crystal  case  functional  remark  AR [fΩ m²]  mean electron reflection probability [%]  ballistic Landauer conductance per unit area [×10¹⁵ S/m²]
fcc Ir(111)/TiN(111)/fcc Ir(111) junction with 7 atomic layers of N-terminated rock-salt TiN  films in order from the bottom, supercell of 16/13/16 surface cells, strained ≤ 0.5% to match, close-packed rows of each film at 14° then 14° to those of the film below, lower and upper leads as twin variants  LAK + Landauer transport  the same calculation in r2SCAN missed its lab check on sharp joins of pure metals; an idealized interface; a lower structure may exist  2.32  81.1  0.3496